Calculated properties

r²SCAN run on regular Si-O bond near the interface of SiO2 on the polar faces of 4H-SiC, 1.7 Å into the amorphous SiO2 from interface 1, the Si face, (0001), of 4H-SiC against SiO2, total charge 0, reaction: among the atoms of Si-O + HF, a step that breaks F-H and forms Si-F and O-H (remark: one path at one site in one model; not checked against measurements) finished: ΔE_rxn = 0.90 eV